| crystal | case | functional | remark | shift of the vacuum level by the adsorbate (relative to the adsorbate-free surface) [eV] |
|---|---|---|---|---|
| OH-terminated α-cristobalite SiO₂(101) bearing 4.9 single Si–OH groups per square nanometer | adsorbed product of the step O-H* + VOCl3 → O-VCl3(OH)*, adsorbate coverage of 0.61 per nm² | r2SCAN on r2SCAN+rVV10 geometries | the product may have lower forms | 0.37 |
| hydroxylated (0001) surface of wurtzite ZnO with 5.6 bridging OH groups per nm² | intact adsorbed ClF3, adsorbate coverage of 0.92 per nm² | r2SCAN on r2SCAN+rVV10 geometries | the slab has an unscreened polarization field; partly dissociated, with a bond stretched by over 18%; at best metastable, as a reacted form is lower; a bond of the surface opens | 1.71 |
| hydroxylated (1̄11) surface of monoclinic HfO₂ (2.3 terminal OH/nm², 2.3 bridging OH/nm², 2.3 H₂O/nm²) | reacted SiCl4 (split into Cl3Si (on Hf and O) and Cl (with no bond to the surface)), adsorbate coverage of 0.76 per nm² | r2SCAN on r2SCAN+rVV10 geometries | other products may be lower | 1.33 |
| OH/H-terminated Si₀.₅Ge₀.₅(100) (OH on Si and H on Ge of each dimer, alternating sides along the row) | reacted MoF6 (split into F5Mo (on Ge) and F (on Si)), adsorbate coverage of 0.82 per nm² | r2SCAN on r2SCAN+rVV10 geometries | one random arrangement of the alloy; other products may be lower | 0.88 |
| hydroxylated α-Al2O3(0001), with 15.3 bridging OH per nm² | adsorbed product of the step O-AlMe2* + O → O-AlMe(CH2)* + OH (earlier: AlMe3 monomer binds at O-H and loses Me as CH4), coverage 0.73 per nm² | r2SCAN on r2SCAN+rVV10 geometries | the product may have lower forms | 0.56 |
| Si(100)-(2×1) slab with one OH at the same end of every dimer in a row and one H at the opposite end | intact adsorbed InCl3, adsorbate coverage of 0.85 per nm² | r2SCAN on r2SCAN+rVV10 geometries | the surface is metastable, as it has a lower form | 0.78 |
| clean Ge(100)-p(2×2) with buckled dimers | intact adsorbed C2H4, adsorbate coverage of 0.78 per nm² | r2SCAN on r2SCAN+rVV10 geometries | - | -0.28 |